When the (100) surface of ScRu4Sn6 (space group I-42m) (10.2 Å film) is calculated with PET-OMAD-S (machine-learned potential), the specific surface energy is 1.69 J m-2.
When trigonal KIrS2 (11-20) (space group P-3m1) (film 11.0 angstroms in thickness) is calculated with MS-PBEl, the ionization energy is 3.18 eV.
When hexagonal FrMnBr3 (10-10) (space group P6_3/mmc) (film 19.8 angstroms in thickness) is calculated with HSE12s (remark: not the ground state), the calculated bandgap is 4.58 eV.
We ran r²SCAN on monoclinic La2YIn3S6 (space group C2/m) and found that its formation energy is -1.64 eV atom⁻¹.
We ran GAM on tetragonal Co4Cu (space group I4/m) and found that its net magnetization is 1.42 μ_B/atom.
We ran r²SCAN on cadmium-site scandium in stannite Cu2CdGeSe4 (space group I-42m) (1 out of 5) and found that its total magnetic moment per cell is 0.926 μ_B and its largest single-site spin moment (m_max) is 0.282 μ_B.
When a (001)-oriented film of ordered Ta0.8Nb0.2C (thickness: approx. 9 Å) is calculated with HSE06 (remark: doubtful), the electronic density of states near the Fermi level (within about 0.2 eV) is 0.206 states/eV per atom.
We ran r²SCAN on orthorhombic TiSe (110) (space group Pnma) (film 7.5 angstroms in thickness) and found that its specific surface energy is 1.18 J m-2.
We ran HISS+SOC on tetragonal BaAu2InBi (100) (space group I-4m2) (film 7.0 angstroms in thickness) (remark: doubtful: it includes the strain energy of another functional's geometry) and found that its specific surface energy is 0.59 J m-2.
When orthorhombic VCu3O6 (100) (space group Cmc2_1) (film 7.9 angstroms in thickness) is calculated with PBEsol, the electronic density of states near the Fermi level (within about 0.2 eV) is 0.419 states/eV per atom, the spin polarization around the Fermi energy is -30.24 % and the largest single-site spin moment (m_max) is 0.242 μ_B.
When the (100) surface of Sc4Ge2O (space group I4/mmm) (4.1 Å film) is calculated with PBEsol, the calculated bandgap is 0.00 eV.
When Au substituting for Nb in Nb2C (space group P-3m1) (1 in 18) is calculated with HISS, the electronic density of states near the Fermi level (within about 0.4 eV) is 0.224 states/eV per atom.
We ran optB88-vdW on the (110) surface of TiPt2Cu (space group P4/mmm) (11.4 Å film) and found that its calculated bandgap is 0.00 eV.
We ran rVV10 on IrBiS (space group Pca21) (remark: doubtful: it includes the strain energy of another functional's geometry) and found that its formation energy is -0.26 eV atom⁻¹.
We ran r²SCAN on orthorhombic Ti3Ni4Si4 (space group Immm) and found that its cell parameter a is 3.707 Å, its cell length b is 6.270 Å, its lattice parameter c is 12.12 Å, its density is 5.788 g/cm³, its ⟨d_NN⟩ is 2.363 Å and its mean nearest-neighbour (NN) distance of titanium for a coordination number of 6 is 2.670 Å.
We ran HLE16 on bismuth-site antimony in orthorhombic Cs2AuBi (space group Cmcm) (1 out of 8) and found that its calculated max. energy gap near E_F is 1.609 eV and its calculated ε(lowest unoccupied) − ε(highest occupied) is 1.609 eV.